First-principles data

## NaLaNiWO6 (P21/m)
r2SCAN+U results
net moment: 0.0 μB/atom

## LiNiPaO4 (Imma)
r2SCAN+U results
net moment: 0.0 μB/atom

## Rb₂PuBr₄Cl₂ (C2/m, No. 12)
r2SCAN+U results
net moment: 0.0 μB/atom

## Cu₅O₄(PO₄)₂ (P1̄, No. 2)
r2SCAN meta-GGA results
net moment: 0.0 μB/atom

## C₁₄H₂₂Cl₄N₂NiO₁₀ (P1̄, No. 2)
r2SCAN+rVV10 results
net moment: 0.0 μB/atom

## C₂₄H₁₈Cl₄Mn₂N₁₂ (P1̄, No. 2)
r2SCAN+rVV10 results
net moment: 0.0 μB/atom

## Cu3(PO4)2 (R3)
r2SCAN meta-GGA results
net moment: 0.0 μB/atom

## BaLa₂MgCo (P4/mmm, No. 123)
r2SCAN meta-GGA results
net moment: 0.0 μB/atom

## Pb₂PuO₅ (C2/m, No. 12)
r2SCAN+U results
net moment: 0.0 μB/atom

## CrTi₄S₈ (C2/m, No. 12)
r2SCAN meta-GGA results
net moment: 0.0 μB/atom

## columbite-type NiV₂O₆
r2SCAN+U results
net moment: 0.2 μB/atom

## SrCu₂GaS₄ (I4̄2m, No. 121)
r2SCAN meta-GGA results
net moment: 0.0 μB/atom

## ZrTi₅Ga₃ (P6₃/mcm, No. 193)
r2SCAN meta-GGA results
net moment: 0.0 μB/atom

## Cs2HgMnCl6 (Fm-3m)
r2SCAN+U+rVV10 results
net moment: 0.0 μB/atom

## CrV2O6 (Pc)
r2SCAN+U results
net moment: 0.4 μB/atom

## RaRh2O6 (P-31m)
r2SCAN meta-GGA results
net moment: 0.0 μB/atom

## Sc₂VCo₅B₂ (P4/mbm, No. 127)
r2SCAN meta-GGA results
net moment: 0.2 μB/atom

## PuO₃ (Pm3̄m, No. 221)
r2SCAN meta-GGA results
net moment: 0.5 μB/atom

## Na₂CrCl₂F₂ (P1̄, No. 2)
r2SCAN+U results
net moment: 0.0 μB/atom

## Ti₄FeCo₅ (P4/mmm, No. 123)
r2SCAN meta-GGA results
net moment: 0.8 μB/atom

## Ruddlesden–Popper Sr₃Ru₂O₇ (Ccce, No. 68)
r2SCAN meta-GGA results
net moment: 0.3 μB/atom

## CrCoSi (Pnma, No. 62)
r2SCAN meta-GGA results
net moment: 0.0 μB/atom

## Cs₂LiCrH₆ (P3̄m1, No. 164)
r2SCAN meta-GGA results
net moment: 0.0 μB/atom

## FrBa₂Cr₂F₁₁ (I4/mmm, No. 139)
r2SCAN+U results
net moment: 0.0 μB/atom

## ZrNbCo (Ima2)
r2SCAN meta-GGA results
net moment: 0.0 μB/atom

## Sc5Mg2Co2 (Cmce)
r2SCAN meta-GGA results
net moment: 0.0 μB/atom

## CoH₂Br₂ (C2/m, No. 12)
r2SCAN+U+rVV10 results
net moment: 0.6 μB/atom

## FeSn₂ (Fddd, No. 70)
r2SCAN meta-GGA results
net moment: 0.8 μB/atom

## CePdAsO (P4/nmm, No. 129)
r2SCAN meta-GGA results
net moment: 0.0 μB/atom

## Ti₂IBr₃ (Pmn2₁, No. 31)
r2SCAN+U+rVV10 results
net moment: 0.0 μB/atom

## Y₃Fe (Cmcm, No. 63)
r2SCAN meta-GGA results
net moment: 0.0 μB/atom

## Ti6Pd5Sb (Cmmm)
r2SCAN meta-GGA results
net moment: 0.0 μB/atom